polar orthorhombic (Pca21) ZrO2 with La on 3.12% of the cation sites, Y on 3.12% of the cation sites and compensating vacancies on 1.56% of the O sites (stress-free, one quasi-random Zr30LaYO63 cell) was studied in r2SCAN (remark: not checked against measurements), where its computed band gap (counting any defect levels) equals 3.84 eV.
The reaction SiCl3* → SiCl2* + Cl* (decomposition of an adsorbed fragment; the group's Cl moves to a surface Si atom that is two bonds from its site, and its Si atom bonds to a surface Ge atom that is two bonds from its site) at the two atoms of one dimer (Si-SiCl3 and Si-Cl) on otherwise clean Si0.5Ge0.5(001)-(2×1) strained to the Si lattice constant (−2.0%) (2.36 nm² cell) was studied in RPBE//r²SCAN+rVV10 (remark: not checked against measurements; one random arrangement of the alloy; the reference surface relaxed to a lower form), where its E_rxn to the product, at the best site located equals -0.18 eV.
Within rev-vdW-DF2//r²SCAN+rVV10, the reaction O-H* + Hf(OtBu)4 → O-Hf(OtBu)3* + tBuOH (Hf(OtBu)4 = tetrakis(tert-butoxo)hafnium) on β-Si3N4(0001) with 6.0 OH/nm² and 6.0 NH/nm² (1.50 nm² cell) (remark: r2SCAN+rVV10 missed its lab check on barriers; the slab has a lower form) is found to have a reaction barrier from the adsorbed state of 0.43 eV and an apparent activation energy relative to the separated reactants of -0.41 eV.
O solutes at the symmetric Σ3 (111)[1-10] tilt boundary in bcc W (interstitial, 1.44 solute atoms per nm²) was studied in r²SCAN + Landauer transport (remark: this method missed its lab check on pure metals' clean boundaries; may not be converged), where its solute-induced increase in specific grain boundary resistance equals -0.12 fΩ m², its ASR (area-specific resistance) equals 1.35 fΩ m², its mean reflection coefficient for electrons equals 53.3 % and its Landauer G/A equals 0.3956 ×10¹⁵ S/m².
N_O in low-density a-InGaZnO4 (5.24 g/cm³) (at an O site originally bonded to Ga at 1.91 Å, Zn at 1.95 Å, In at 2.17 Å, Fermi level at the conduction band minimum, against ½N2 and ½O2) was studied in DD-PBE0 (remark: a learned potential made the glass; not checked against measurements, and a related check on crystals missed; one site in one model), where its charged-state formation energy (q = +1) equals 6.82 eV and its charged-state formation energy (q = -1) equals 2.85 eV.
Within ωB97X-D3(BJ), gaseous RuF2Cl2⁻ (quartet, anion of: dichlorodifluororuthenium) is found to have a central atom–ligand distance d(Ru–F) of 1.876 Å, a central atom–ligand distance d(Ru–Cl) of 2.297 Å, an angle between two Ru–Cl bonds of 180 deg, a θ(Cl–Ru–F) of 90 deg and an angle between two Ru–F bonds of 180 deg.
Within r2SCAN, TaSn2 (space group Fddd, no. 70) (r2SCAN structure, axes a < b < c) is found to have a product of bulk resistivity and electron mean free path for current along a, with constant mean free path of 18.9 ×10⁻¹⁶ Ω m², a product of bulk resistivity and electron mean free path for current along b, with constant mean free path of 15.1 ×10⁻¹⁶ Ω m², a product of bulk resistivity and electron mean free path for current along c, with constant mean free path of 23.5 ×10⁻¹⁶ Ω m² and a constant-mean-free-path ρλ (harmonic mean over the three principal axes) of 18.6 ×10⁻¹⁶ Ω m².
Within HSE06//r²SCAN+rVV10, the removal of one surface atom as H2O(g) on HF-covered hydroxylated α-Al2O3(0001) (bridging OH 15.3 nm⁻², HF 4.4 nm⁻²) (1.37 nm² cell) (remark: not checked against measurements; a rebuilt layer, which a real surface needn't reach; an upper bound) is found to have an energy cost of removal at the easiest site found, with any ligands abstracted from the surface of 0.53 eV.
The reaction O-H* + MoO2Br2 → O-MoO2Br* + HBr on OH-covered Cu2O(100) (5.6 bridging OH per nm²), a model for native Cu oxide (1.43 nm² cell, gas at 10 Pa) was studied in transition-state theory on rev-vdW-DF2//r²SCAN+rVV10 (remark: this method missed its lab check on sticking probabilities; an electron probably moves on adsorption; its electronic state is in doubt; the path was followed in a higher electronic state), where its Arrhenius Ea of the reaction from the adsorbed state at 250 °C equals 0.51 eV and its log10 k_fwd (k_fwd in s⁻¹, adsorbed reactant) at 250 °C equals 8.0.
Within optB88-vdW//rev-vdW-DF2, CH3N(CH3)CH2C(CH3)O adsorbed on Cu(111) (remark: the same calculation in rev-vdW-DF2 missed its lab check) is found to have an energy of adsorption (negative = exothermic) of -1.00 eV and a formation energy ΔEf with respect to gaseous CH4, H2O, NH3 and H2 of 4.34 eV.
Within ωB97M-V//ωB97X-D3(BJ), the gas-phase abstraction Co(tmeda)Cl2 + CH3 → Co(CH3N(CH3)CH2CHN(CH3)CH3)Cl2 + CH4 (tmeda: tetramethylethylenediamine) (remark: spin-contaminated) is found to have a transmission coefficient κ (Eckart tunneling, highest TS, 100 °C) of 9.9, a transmission coefficient κ (Eckart tunneling, highest TS, 200 °C) of 3.8, a transmission coefficient κ (Eckart tunneling, highest TS, 300 °C) of 2.4 and a transmission coefficient κ (Eckart tunneling, highest TS, 400 °C) of 1.9.
Within r²SCAN ΔSCF on r²SCAN+rVV10 geometries, an S atom (bonded to H and C, and to Hf of the surface; donating an H bond to O) of intact adsorbed BuSH on hydroxylated (-111) surface of monoclinic HfO2 with 2.3 terminal and 2.3 bridging OH groups per nm² (coverage 0.76 per nm²) (remark: not checked against measurements) is found to have a core-level S 2p3/2 binding-energy shift (relative to S bonded to H and C in gaseous BuSH) of -0.81 eV, an initial-state part of the S 2p3/2 shift (relative to S bonded to H and C in gaseous BuSH) of 0.75 eV and a final-state (screening) part of the S 2p3/2 shift (relative to S bonded to H and C in gaseous BuSH) of -1.56 eV.
Ni at the Mo(110)/β-Si3N4(0001) coincidence interface (most stable site, one solute atom per 1.05 nm², matched at 15:2 surface cells, rotated by 19.5°, Si3N4 strained by 3.6% and 1.5%) was studied in r2SCAN (remark: an idealized interface, with no sites tried inside the Si3N4), where its distance from the Ni solute to the nearest Si atom equals 2.27 Å, its distance from the Ni solute to the nearest Mo atom equals 2.50 Å, its net Bader charge of the Ni solute equals -0.68 e and its Voronoi atomic volume of segregated Ni equals 14.8 Å^3.
Within transition-state theory on r²SCAN+rVV10, the reaction O-Ru(EtCp)* + H2O → O-Ru(OH)* + EtCpH (co-reactant's ligand exchange; following O-H* + Ru(EtCp)(dmpd) → O-Ru(EtCp)* + Hdmpd; the grafted Ru is bonded to one O and one OH of the surface; dmpd = 2,4-dimethylpentadienyl) on hydroxylated (101) surface of α-cristobalite SiO2, 4.9 OH nm⁻², all single silanols (1.63 nm² cell) (remark: this method missed its lab check on barriers; a lower path may exist; a spin crossing wasn't calculated; the products lie above the transition state) is found to have a log10 k (s⁻¹) for barrier crossing from the adsorbed state, 400 °C of 5.4.
Within RPBE//rev-vdW-DF2, the Co(NO)* ⟶ Co* + NO* dissociation on the Si-terminated (111) facet of CoSi2 (remark: this method puts whole depositions too far uphill) is found to have a reaction energy relative to isolated adsorbed species, without coadsorbate interactions of 1.38 eV.
SiCl2F2 adsorbed on Ni-terminated δ-Ni2Si(100) (axes b < a < c) was studied in r²SCAN+rVV10//rev-vdW-DF2 (remark: the same calculation in rev-vdW-DF2 missed its lab check on binding energies), where its adsorption free energy in the harmonic approximation at 200 °C and 10 Pa equals 0.30 eV, its adsorption free energy in the harmonic approximation at 300 °C and 10 Pa equals 0.55 eV and its adsorption free energy in the harmonic approximation at 400 °C and 10 Pa equals 0.80 eV.
Within RPBE, interstitial N in Hf2Si (space group I4/mcm, no. 140) (remark: not checked against measurements) is found to have a formation energy relative to the most stable N site in the extreme Hf-rich limit, where a native defect has zero formation energy of 0.29 eV, a formation energy relative to the most stable N site in the extreme Si-rich limit, where a native defect has zero formation energy of 0.00 eV and a relative formation energy of N (most stable site = 0) at chemical potentials midway between the two limits of 0.00 eV.
O vacancy with 2 added F atoms near the amorphous HfO2/amorphous InGa3Zn2O8 interface (5.8 Å into the amorphous HfO2 from interface 1) was studied in HISS (remark: one site in one model; shallow levels aren't counted), where its charge state stable throughout the band gap of amorphous InGa3Zn2O8 equals 0.00 e.
the gas-phase reaction Al(CH3CH(CH3)O)(CH3)2 + SiH(OSiH3)3 → AlH(CH3CH(CH3)O)(CH3) + Si(CH3)(OSiH3)3 (second reactant: a molecular model of a hydride; surface modeled: silica) was studied in ωB97M-V//ωB97X-D3(BJ), where its transmission coefficient κ (Eckart tunneling, highest TS, 100 °C) equals 1, its transmission coefficient κ (Eckart tunneling, highest TS, 200 °C) equals 1, its transmission coefficient κ (Eckart tunneling, highest TS, 300 °C) equals 1 and its transmission coefficient κ (Eckart tunneling, highest TS, 400 °C) equals 1.
Within HSE06, a Si dangling bond (backed by three Si) with added H near the interface of HfO2 on Si(001) (0.6 Å into the Si from interface 1, the upper (001) face of Si against HfO2) (remark: one site in one model; shallow levels aren't counted; a lower structure may be missing) is found to have a stable defect charge state q from VBM to CBM of Si of 0.00 e.
the isolated neutral B–Sn diatomic system (lowest electronic state found, relative to the separate atoms) was studied in scalar-relativistic LDA (remark: not checked against measurements), where its interatomic potential energy U(r) at r = 0.125 Å equals 11350.6 eV, its interatomic potential energy U(r) at r = 0.15 Å equals 8271.4 eV, its interatomic potential energy U(r) at r = 0.2 Å equals 4872.9 eV, its interatomic potential energy U(r) at r = 0.25 Å equals 3065.3 eV, its interatomic potential energy U(r) at r = 0.3 Å equals 2013.1 eV and its interatomic potential energy U(r) at r = 0.35 Å equals 1381.3 eV.
An In atom (bonded to 5 O at 2.05 to 2.13 Å) in amorphous In-Zn oxide (In:Zn = 2:1) (defect-free, quenched sample 1) was studied in r²SCAN with semicore states (remark: such values missed their lab check, which had only other elements; a learned potential made the glass), where its ¹¹⁵In quadrupolar coupling constant C_Q equals 340 MHz.
Within RPBE, Ti cluster with 4 atoms on Mo(110) (unreacted with the surface) (remark: the same calculation in r2SCAN+rVV10 missed its lab check) is found to have an energy of the heaped or upright form less the flat-lying form of 2.70 eV.
Within HISS, chlorine interstitial in a-Ga2O3 (mean over sites, Fermi level at the conduction band minimum, against ½Cl2) (remark: a learned potential made the glass; not checked against measurements) is found to have a charged-state formation energy (q = -1) of -1.74 eV.